Computed values

crystal, space group, case, theory, remark, apparent Hall density at T = 295 K based on the magnitude of the average R_H [×10²² cm⁻³], carrier Hall mobility normalised to a mean free path of 1 nm at 295 K [cm²/Vs]
SnCaLi, P-6m2, r2SCAN structure, HSE06 + Boltzmann transport with a constant mean free path, the same calculation in r2SCAN missed its lab check, 0.417, 4.28
vasilite (Pd16S7), -, r2SCAN structure, r2SCAN + SOC + Boltzmann transport with a constant mean free path, the same calculation in r2SCAN missed its lab check, 2.02, 1.04
L12 Ir3Ta, Pm-3m, r2SCAN structure, r2SCAN + SOC + Boltzmann transport with a constant mean free path, the same calculation in r2SCAN missed its lab check, 9.55, 0.453
Nb2CS MAX phase, -, r2SCAN structure, r2SCAN + SOC + Boltzmann transport with a constant mean free path, the same calculation in r2SCAN missed its lab check; so anisotropic that a polycrystal's value can lie far from the mean, 12.7, 0.414